Simulation summary

1. L12 Al₃Sc (Pm-3m, no. 221), Si replacing Sc: RPBE (remark: not checked against measurements) lowest principal value of the elastic dipole (positive if it expands the crystal) -0.7 eV, middle principal value of the elastic dipole (positive if it expands the crystal) 0.0 eV, highest principal value of the elastic dipole (positive if it expands the crystal) 0.0 eV
2. diamond (C), H interstitial paired with a monovacancy, global-minimum configuration found for each charge state: HSEsol lowest principal value of the elastic dipole (positive if it expands the crystal) (charge 0) 0.8 eV, middle principal value of the elastic dipole (positive if it expands the crystal) (charge 0) 7.4 eV, highest principal value of the elastic dipole (positive if it expands the crystal) (charge 0) 12.2 eV
3. cubic BN (F-43m, no. 216), Ni replacing B, global-minimum configuration found for each charge state: DD-r²SCAN (remark: not checked against measurements) lowest principal value of the elastic dipole (positive if it expands the crystal) (charge -1, Fermi level at the valence band top) 22.4 eV, middle principal value of the elastic dipole (positive if it expands the crystal) (charge -1, Fermi level at the valence band top) 22.4 eV, highest principal value of the elastic dipole (positive if it expands the crystal) (charge -1, Fermi level at the valence band top) 29.6 eV
4. monoclinic HfO₂, N replacing O paired with F replacing O, global-minimum configuration found for each charge state: HSE06 (remark: the pair may not be bound; the supercell may bias an open shell's anisotropy; not checked against measurements) lowest principal value of the elastic dipole (positive if it expands the crystal) (charge +3, Fermi level at the valence band top) -1.2 eV, middle principal value of the elastic dipole (positive if it expands the crystal) (charge +3, Fermi level at the valence band top) 9.8 eV, highest principal value of the elastic dipole (positive if it expands the crystal) (charge +3, Fermi level at the valence band top) 13.7 eV
5. monoclinic Ga₂O₃, Li replacing Ga paired with Li replacing Ga, global-minimum configuration found for each charge state: DD-r²SCAN (remark: the pair may not be bound; the supercell may bias an open shell's anisotropy; not checked against measurements) lowest principal value of the elastic dipole (positive if it expands the crystal) (charge -3, Fermi level at the valence band top) 3.9 eV, middle principal value of the elastic dipole (positive if it expands the crystal) (charge -3, Fermi level at the valence band top) 6.7 eV, highest principal value of the elastic dipole (positive if it expands the crystal) (charge -3, Fermi level at the valence band top) 8.2 eV
6. alpha-GaN, Ru interstitial, global-minimum configuration found for each charge state: DD-r²SCAN (remark: not checked against measurements) lowest principal value of the elastic dipole (positive if it expands the crystal) (charge +2, Fermi level at the valence band top) 8.0 eV, middle principal value of the elastic dipole (positive if it expands the crystal) (charge +2, Fermi level at the valence band top) 21.9 eV, highest principal value of the elastic dipole (positive if it expands the crystal) (charge +2, Fermi level at the valence band top) 21.9 eV
7. α-quartz SiO2 (P3221), N on O's site next to interstitial H, in its lowest form at each charge: r2SCAN (remark: the supercell may bias an open shell's anisotropy; not checked against measurements) lowest principal value of the elastic dipole (positive if it expands the crystal) (charge +1, Fermi level at the valence band top) -0.9 eV, middle principal value of the elastic dipole (positive if it expands the crystal) (charge +1, Fermi level at the valence band top) 0.1 eV, highest principal value of the elastic dipole (positive if it expands the crystal) (charge +1, Fermi level at the valence band top) 2.3 eV
8. hcp Ru (P6₃/mmc, no. 194), F interstitial, in the most stable geometry along its diffusion pathway: PBEsol (remark: this method missed its lab check) lowest principal value of the elastic dipole (positive if it expands the crystal) 24.0 eV, middle principal value of the elastic dipole (positive if it expands the crystal) 24.0 eV, highest principal value of the elastic dipole (positive if it expands the crystal) 37.8 eV
9. monoclinic ZrO₂ (P2₁/c, no. 14), vacant Zr site paired with Nb replacing Zr, in the most stable geometry along its diffusion pathway: HSE06 (remark: a rival form or path lies close; not checked against measurements) lowest principal value of the elastic dipole (positive if it expands the crystal) (charge -3, Fermi level at the valence band top) -5.8 eV, middle principal value of the elastic dipole (positive if it expands the crystal) (charge -3, Fermi level at the valence band top) 1.3 eV, highest principal value of the elastic dipole (positive if it expands the crystal) (charge -3, Fermi level at the valence band top) 12.3 eV
10. θ-Al2O3 (C2/m), Si on Al's site next to a vacancy of O, in its lowest form at each charge: HSE06 (remark: not checked against measurements) lowest principal value of the elastic dipole (positive if it expands the crystal) (charge -1, Fermi level at the valence band top) -9.9 eV, middle principal value of the elastic dipole (positive if it expands the crystal) (charge -1, Fermi level at the valence band top) 0.2 eV, highest principal value of the elastic dipole (positive if it expands the crystal) (charge -1, Fermi level at the valence band top) 9.0 eV
11. 4H-SiC (P6₃mc, no. 186), Ti interstitial, global-minimum configuration found for each charge state: r2SCAN (remark: not checked against measurements) lowest principal value of the elastic dipole (positive if it expands the crystal) (charge +2, Fermi level at the valence band top) 8.9 eV, middle principal value of the elastic dipole (positive if it expands the crystal) (charge +2, Fermi level at the valence band top) 23.0 eV, highest principal value of the elastic dipole (positive if it expands the crystal) (charge +2, Fermi level at the valence band top) 23.0 eV
12. wurtzite AlN (P63mc), Li on Al's site next to interstitial H, in its lowest form at each charge: r2SCAN (remark: not checked against measurements) lowest principal value of the elastic dipole (positive if it expands the crystal) (charge -1, Fermi level at the valence band top) 1.0 eV, middle principal value of the elastic dipole (positive if it expands the crystal) (charge -1, Fermi level at the valence band top) 10.4 eV, highest principal value of the elastic dipole (positive if it expands the crystal) (charge -1, Fermi level at the valence band top) 10.4 eV
13. zinc-blende SiGe (F-43m), B on Ge's site next to a vacancy of Si, an ordered alloy, in its lowest form at each charge: DD-r²SCAN (remark: not checked against measurements) lowest principal value of the elastic dipole (positive if it expands the crystal) (charge 0) -21.6 eV, middle principal value of the elastic dipole (positive if it expands the crystal) (charge 0) -10.2 eV, highest principal value of the elastic dipole (positive if it expands the crystal) (charge 0) -4.0 eV
14. MgO (Fm-3m), B on Mg's site next to B on Mg's site, in its lowest form at each charge: r2SCAN (remark: not checked against measurements) lowest principal value of the elastic dipole (positive if it expands the crystal) (charge +2, Fermi level at the valence band top) 0.1 eV, middle principal value of the elastic dipole (positive if it expands the crystal) (charge +2, Fermi level at the valence band top) 5.1 eV, highest principal value of the elastic dipole (positive if it expands the crystal) (charge +2, Fermi level at the valence band top) 14.6 eV
15. bixbyite In₂O₃ (Ia-3, no. 206), Se replacing O, global-minimum configuration found for each charge state: DD-r²SCAN (remark: not checked against measurements) lowest principal value of the elastic dipole (positive if it expands the crystal) (charge 0) 15.2 eV, middle principal value of the elastic dipole (positive if it expands the crystal) (charge 0) 18.5 eV, highest principal value of the elastic dipole (positive if it expands the crystal) (charge 0) 27.7 eV
16. c-Si, Si self-interstitial paired with a substitutional B impurity, global-minimum configuration found for each charge state: HSE06 lowest principal value of the elastic dipole (positive if it expands the crystal) (charge +1, Fermi level at the valence band top) -3.8 eV, middle principal value of the elastic dipole (positive if it expands the crystal) (charge +1, Fermi level at the valence band top) -1.1 eV, highest principal value of the elastic dipole (positive if it expands the crystal) (charge +1, Fermi level at the valence band top) -1.1 eV
17. CuAu-I ordered In₀.₅Ga₀.₅As (P-4m2, no. 115), vacant In site paired with a vacant As site, alloy with ordered site occupancies, energetically preferred defect structure taken separately for each charge: HSE06 (remark: not checked against measurements) lowest principal value of the elastic dipole (positive if it expands the crystal) (charge +1, Fermi level at the valence band top) -3.0 eV, middle principal value of the elastic dipole (positive if it expands the crystal) (charge +1, Fermi level at the valence band top) -2.1 eV, highest principal value of the elastic dipole (positive if it expands the crystal) (charge +1, Fermi level at the valence band top) -0.1 eV
18. monoclinic InGaZnO₄ (P2/m, no. 10), Ir replacing Ga, cation-ordered structure, lowest-energy configuration for each charge state: r2SCAN (remark: the supercell may bias an open shell's anisotropy; not checked against measurements) lowest principal value of the elastic dipole (positive if it expands the crystal) (charge 0) 4.1 eV, middle principal value of the elastic dipole (positive if it expands the crystal) (charge 0) 6.2 eV, highest principal value of the elastic dipole (positive if it expands the crystal) (charge 0) 10.2 eV
19. β-Si₃N₄, P replacing Si paired with O replacing N, global-minimum configuration found for each charge state: HSE06 (remark: the pair may not be bound; not checked against measurements) lowest principal value of the elastic dipole (positive if it expands the crystal) (charge +2, Fermi level at the valence band top) -6.9 eV, middle principal value of the elastic dipole (positive if it expands the crystal) (charge +2, Fermi level at the valence band top) -4.8 eV, highest principal value of the elastic dipole (positive if it expands the crystal) (charge +2, Fermi level at the valence band top) -3.0 eV
20. diamond-cubic Ge (Fd-3m), N on Ge's site, in its lowest form at each charge: HSE06 lowest principal value of the elastic dipole (positive if it expands the crystal) (charge -1, Fermi level at the valence band top) -15.5 eV, middle principal value of the elastic dipole (positive if it expands the crystal) (charge -1, Fermi level at the valence band top) -15.5 eV, highest principal value of the elastic dipole (positive if it expands the crystal) (charge -1, Fermi level at the valence band top) 4.0 eV
21. bcc Ta, monovacancy paired with a substitutional Sn impurity, in the most stable geometry along its diffusion pathway: r2SCAN (remark: a rival form or path lies close; the same calculation in PBEsol missed its lab check) lowest principal value of the elastic dipole (positive if it expands the crystal) -7.5 eV, middle principal value of the elastic dipole (positive if it expands the crystal) -6.3 eV, highest principal value of the elastic dipole (positive if it expands the crystal) -6.3 eV
22. quartz-type GeO₂, vacant O site paired with Cl replacing O, in the most stable geometry along its diffusion pathway: HSE06 (remark: a rival form or path lies close; not checked against measurements) lowest principal value of the elastic dipole (positive if it expands the crystal) (charge +1, Fermi level at the valence band top) -4.1 eV, middle principal value of the elastic dipole (positive if it expands the crystal) (charge +1, Fermi level at the valence band top) 0.3 eV, highest principal value of the elastic dipole (positive if it expands the crystal) (charge +1, Fermi level at the valence band top) 3.1 eV
23. anatase (TiO₂), Mn replacing Ti, global-minimum configuration found for each charge state: r2SCAN (remark: the supercell may bias an open shell's anisotropy; not checked against measurements) lowest principal value of the elastic dipole (positive if it expands the crystal) (charge 0) -4.9 eV, middle principal value of the elastic dipole (positive if it expands the crystal) (charge 0) -4.3 eV, highest principal value of the elastic dipole (positive if it expands the crystal) (charge 0) -4.3 eV
24. monoclinic ordered Hf₀.₅Zr₀.₅O₂ (Pc, no. 7), vacant O site paired with a vacant Hf site, alloy with ordered site occupancies, energetically preferred defect structure taken separately for each charge: r2SCAN (remark: the supercell may bias an open shell's anisotropy; not checked against measurements) lowest principal value of the elastic dipole (positive if it expands the crystal) (charge -3, Fermi level at the valence band top) 1.8 eV, middle principal value of the elastic dipole (positive if it expands the crystal) (charge -3, Fermi level at the valence band top) 12.4 eV, highest principal value of the elastic dipole (positive if it expands the crystal) (charge -3, Fermi level at the valence band top) 14.9 eV
25. zinc-blende GaAs (F-43m, no. 216), vacant As site paired with C replacing As, global-minimum configuration found for each charge state: r2SCAN (remark: the pair may not be bound) lowest principal value of the elastic dipole (positive if it expands the crystal) (charge -2, Fermi level at the valence band top) -27.7 eV, middle principal value of the elastic dipole (positive if it expands the crystal) (charge -2, Fermi level at the valence band top) -25.9 eV, highest principal value of the elastic dipole (positive if it expands the crystal) (charge -2, Fermi level at the valence band top) -12.4 eV
26. tetragonal ZrSiO₄ (I4₁/amd, no. 141), F interstitial, in the most stable geometry along its diffusion pathway: r2SCAN (remark: a rival form or path lies close; not checked against measurements) lowest principal value of the elastic dipole (positive if it expands the crystal) (charge -1, Fermi level at the valence band top) 1.6 eV, middle principal value of the elastic dipole (positive if it expands the crystal) (charge -1, Fermi level at the valence band top) 6.2 eV, highest principal value of the elastic dipole (positive if it expands the crystal) (charge -1, Fermi level at the valence band top) 6.5 eV
27. cubic Cu (Fm-3m, no. 225), monovacancy paired with a substitutional Mn impurity, in the most stable geometry along its diffusion pathway: RPBE (remark: a rival form or path lies close; the same calculation in PBEsol missed its lab check) lowest principal value of the elastic dipole (positive if it expands the crystal) -1.7 eV, middle principal value of the elastic dipole (positive if it expands the crystal) -0.7 eV, highest principal value of the elastic dipole (positive if it expands the crystal) -0.2 eV
28. rutile SnO2 (P42/mnm), F on O's site next to a vacancy of Sn, in its lowest form at each charge: HSE06 (remark: the supercell may bias an open shell's anisotropy; not checked against measurements) lowest principal value of the elastic dipole (positive if it expands the crystal) (charge -2, Fermi level at the valence band top) 3.8 eV, middle principal value of the elastic dipole (positive if it expands the crystal) (charge -2, Fermi level at the valence band top) 7.5 eV, highest principal value of the elastic dipole (positive if it expands the crystal) (charge -2, Fermi level at the valence band top) 16.8 eV
29. cubic AlAs, vacant As site paired with a vacant Al site, global-minimum configuration found for each charge state: HSE06 (remark: not checked against measurements) lowest principal value of the elastic dipole (positive if it expands the crystal) (charge -2, Fermi level at the valence band top) -14.6 eV, middle principal value of the elastic dipole (positive if it expands the crystal) (charge -2, Fermi level at the valence band top) -14.6 eV, highest principal value of the elastic dipole (positive if it expands the crystal) (charge -2, Fermi level at the valence band top) -9.2 eV
30. hafnon (HfSiO₄), C interstitial, in the most stable geometry along its diffusion pathway: PBEsol (remark: a rival form or path lies close; not checked against measurements) lowest principal value of the elastic dipole (positive if it expands the crystal) (charge -2, Fermi level at the valence band top) 9.5 eV, middle principal value of the elastic dipole (positive if it expands the crystal) (charge -2, Fermi level at the valence band top) 13.6 eV, highest principal value of the elastic dipole (positive if it expands the crystal) (charge -2, Fermi level at the valence band top) 20.8 eV
31. zinc-blende InP (F-43m, no. 216), Ge replacing P, global-minimum configuration found for each charge state: DD-r²SCAN lowest principal value of the elastic dipole (positive if it expands the crystal) (charge 0) -0.4 eV, middle principal value of the elastic dipole (positive if it expands the crystal) (charge 0) 5.0 eV, highest principal value of the elastic dipole (positive if it expands the crystal) (charge 0) 5.0 eV
32. C54 TiSi₂, vacant Ti site paired with Ga replacing Ti, in the most stable geometry along its diffusion pathway: RPBE (remark: not checked against measurements) lowest principal value of the elastic dipole (positive if it expands the crystal) -5.0 eV, middle principal value of the elastic dipole (positive if it expands the crystal) 1.8 eV, highest principal value of the elastic dipole (positive if it expands the crystal) 4.8 eV